Cl_S defect in freestanding single-layer 2H-MoS₂ at −2% biaxial strain
functional: r²SCAN+rVV10
remark: a lower bound, as the guest's own compounds aren't counted; not checked against measurements
formation energy when neutral (Mo-rich, with Cl from Cl2 gas): -0.31 eV
formation energy when neutral (S-rich, with Cl from Cl2 gas): 1.06 eV

W adatom on free-standing monolayer h-BN
functional: r²SCAN+rVV10
remark: not checked against measurements
formation energy when neutral (from bcc W): 8.01 eV